Q: What does rev-vdW-DF2 give for the band of the skeletal bend at CH bonded to two C (mixed with the skeletal bend at C bonded to two C and Si; the 3rd highest in wavenumber of 3 such; one mode per cell) at the reacting site after the step O-H* + SiPh(OMe)3 → O-SiPh(OMe)2* + MeOH on OH-terminated amorphous SiO₂ (4.1 OH nm⁻²) (lateral cell size 1.5 nm²) (remark: not checked against measurements; one small patch, and a learned potential made the glass; the product may have lower forms)?
A: The I_IR per cell (E ⊥ surface) is 0.4 km/mol.

Q: What does rev-vdW-DF2//r2SCAN+rVV10 give for the reaction Ga(acac)* + 2 F* → GaF2(acac)(g) at the added Ga atom (originally bonded to 6 F) on GaF₃(01-12) + 1 GaF₃ unit (lateral cell area of 2.01 nm²) (remark: not checked against measurements)?
A: The energy change on desorption of the etch product is 1.93 eV.

Q: What does r2SCAN on r2SCAN+rVV10 geometries give for a surface Si atom (bonded to 3 Co and 3 Si, and to Al of the adsorbate; 0.1 Å below the adsorbate-free surface's top heavy atom) beside intact adsorbed AlMe3 on (111)-oriented CoSi₂ with a bare surface ending in the atomic planes Si, Co, Si (surface coverage 0.91 nm⁻²) (remark: at best metastable, as a reacted form is lower)?
A: The ground-state q_Bader(Si) is 0.09 e and the q_Bader(Si) with the core hole (hole charge included) is -0.78 e.

Task: estimate the PBEsol on HSE06 geometries result for interstitial O in HfO2 (Pca21) (charge +1, spin 1/2, about C1 symmetry, nucleus: O with 1 O at 1.32 Å and 3 Hf at 2.15 to 2.85 Å, part of the defect, 1.32 Å from the atom with the most spin) (remark: this charge is never the stable one; the electron may be partly the host's own).
Answer: ¹⁷O Fermi contact term -12.7 MHz, A_dip(¹⁷O) (A∥ = A_iso + 2A_dip) -50.8 MHz, ¹⁷O quadrupole coupling constant -13.9 MHz and net spin within the atom's Voronoi cell 0.291 electrons

Q: What does rev-vdW-DF2//r2SCAN+rVV10 give for the reaction HfCl4 → HfCl3* + Cl* at a full inhibitor layer of dichlorodimethylsilane (bound by SiMe2Cl2 → SiC2H6* + 2 Cl*; 2.0 per nm²) on clean W(110) (lateral cell area: 1.48 nm²) (remark: not checked against measurements; from a constrained structure, not a true saddle; the inhibitors move aside, over an unknown barrier)?
A: The E_TS − E(separated reactants) is -0.69 eV, the E_a from the adsorbed state is 0.25 eV and the inhibitor-induced shift in transition-state energy (inhibited minus uninhibited surface, each at its best site) is 1.93 eV.

Task: estimate the rev-vdW-DF2 result for MeCpH adsorbed on Ru(0001) (MeCpH: 1-methylcyclopentadiene).
Answer: nearest surface Ru distance from adsorbate C 2.17 angstrom, nearest surface Ru distance from adsorbate H 1.96 angstrom, maximum C–C bond distance in the adsorbate 1.52 angstrom and C–H bond distance in the adsorbate 1.15 angstrom

Task: estimate the RPBE//rev-vdW-DF2 result for the Pt(CH₂CHCH₂)(CH₂CHCH)* → Pt(CH₂CHCH₂)* + CH₂CHCH* step on the Si-terminated PtSi(011) surface, indexed with b < a < c (remark: this method puts whole depositions too far uphill).
Answer: ΔE_rxn (species adsorbed separately) -0.34 eV

Q: What does ωB97X-D3(BJ) give for the SiCl₃(CH₂CH₂CH₃) + Si(O)(OSiH₃)₃ → SiCl₃(CHCH₂CH₃) + Si(OH)(OSiH₃)₃ transition state (gas phase) (doublet path; second reactant: a molecular model of a non-bridging oxygen, which is an Si-O radical; surface modeled: silica)?
A: The imaginary-mode wavenumber (magnitude) is 376 cm-1, the Hirshfeld charge of the first reactant fragment is 0.17 e and the excess of spin-up over spin-down electrons on the first reactant's atoms is 0.29.

Task: estimate the ωB97M-V//PBE0-D3(BJ) result for the gas-phase reaction Bi(OMe)3 → BiH(OMe)2 + HCHO (remark: not checked against measurements).
Answer: heat of reaction at 298 K (ΔH, negative if exothermic) 126.5 kJ mol⁻¹, Δ_rG (298 K, 1 bar) 78 kJ mol⁻¹, Δ_rG (500 K, 1 bar) 45 kJ mol⁻¹ and Δ_rG (700 K, 1 bar) 13 kJ mol⁻¹

Q: What does HSE06 give for LuNi4As2 (P42/mnm) (r2SCAN structure)?
A: The ballistic conductance per unit area across the (001) plane is 0.509 ×10¹⁵ S/m², the ballistic conductance per unit area across the (100) plane is 0.440 ×10¹⁵ S/m², the ballistic conductance per unit area across the (110) plane is 0.458 ×10¹⁵ S/m², the ballistic conductance per unit area across the (101) plane is 0.498 ×10¹⁵ S/m² and the ballistic conductance per unit area across the (111) plane is 0.489 ×10¹⁵ S/m².

Q: What does r2SCAN with half a core hole give for an O atom (of a hydroxyl; neighbours Zn at 2.04 Å (which has 4 O), In at 2.21 Å (6 O), In at 2.25 Å (6 O); H at 1.008 Å; 1.01 Å from the defect) at interstitial H (charge +1; as a hydroxyl; nearest metals In at 2.3 Å, Zn at 2.5 Å, In at 2.6 Å, In at 2.6 Å and In at 2.9 Å) in a-InZnO (In:Zn = 1:1) (remark: such values missed their lab check; a learned potential made the glass)?
A: The shift in the O K-edge absorption threshold with respect to the same atom without the defect is 1.90 eV and the ΔE_centroid (O K-edge XAS, relative to the same atom without the defect) is 1.28 eV.

Task: estimate the r2SCAN result for an O atom (bonded to 1 In, 1 Ga and 1 Zn; 2.99 Å from the defect) at interstitial H (charge +1; as a hydroxyl; nearest metals In at 2.6 Å, Zn at 2.7 Å, In at 2.8 Å, Ga at 3.0 Å and In at 3.1 Å) in amorphous InGaZnO₄ with a low mass density of 5.53 g cm⁻³ (remark: not checked against measurements; a learned potential made the glass; without the cell's charged background, about 0.2 eV higher per unit of positive charge; with the core hole its sign may differ).
Answer: O 1s BE shift (initial state only) vs. mean O BE of the defect-free film 0.26 eV and initial-state oxygen 1s core-electron binding energy minus that of the same atom without the defect 0.06 eV

Q: What does scalar-relativistic r2SCAN give for the isolated neutral Na–Pb diatomic system (lowest state found, E(AB) − E(A) − E(B)) (remark: not checked against measurements; lacks spin-orbit coupling, which matters here)?
A: The E_int at R = 1.5 Å is 15.35 eV, the E_int at R = 1.6 Å is 10.48 eV, the E_int at R = 1.8 Å is 4.728 eV, the E_int at R = 2 Å is 1.765 eV, the E_int at R = 2.2 Å is 0.183 eV and the E_int at R = 2.4 Å is -0.649 eV.

Q: What does HSE06-D3(BJ)//r2SCAN+rVV10 give for the reaction O-H* + RuO4 → O-RuO3(OH)* on a-WO₃ surface (4.1 OH nm⁻²) representing the native oxide of tungsten (lateral cell area: 1.46 nm²) (remark: r2SCAN+rVV10 missed its lab check on barriers; a lower path may exist; one patch of a glass that a learned potential made)?
A: The E_a from the adsorbed state is 1.20 eV and the E_TS − E(separated reactants) is 0.62 eV.

Task: estimate the rev-vdW-DF2 result for adsorbed SiBrCl₃ on Si-terminated NbSi₂(10-12) (remark: this method missed its lab check).
Answer: ΔE_ads (negative for stable adsorption) -0.44 eV and formation energy referenced to gas-phase HCl, SiH₄, HBr and H₂ -3.55 eV

Task: estimate the ωB97M-V/SMD//B3LYP-D4 result for the aqueous cleavage of the Si-O bond of Si(OH)F2-OSiH3 (a cluster model of SiO2) by F⁻ (1 further explicit water, etchant at 1 mol/L, associative path) (remark: this method missed its lab check; with so few waters the separated reactants lie too high, so the etchant seems too reactive).
Answer: ΔG(separated reactants → reactant complex) at 25 °C -22.4 kJ mol⁻¹, Gibbs free energy of the first transition state (Si-F bond formation) relative to the separated reactants at 25 °C -10.1 kJ mol⁻¹, ΔG of the adduct intermediate with respect to the separate reactants at 25 °C -56.4 kJ mol⁻¹, ΔG(separated reactants → TS2) for Si–O bond cleavage with transfer of hydrogen at 25 °C 24.3 kJ mol⁻¹ and ΔG of the product complex vs. separated reactants (25 °C) -47.2 kJ mol⁻¹